Computed values

| Formula | Symmetry | System | Method | DOS near E$_{F}$ (about ±0.4 eV) [states/eV per atom] |
|---|---|---|---|---|
| HfZr$_{2}$PdNi$_{3}$Sb$_{4}$ | Pm | - | BEEF-vdW | 0.495 |
| ZrTiSi | Pnma | lattice parameters set to ZrNiSi values | PBEsol | 0.857 |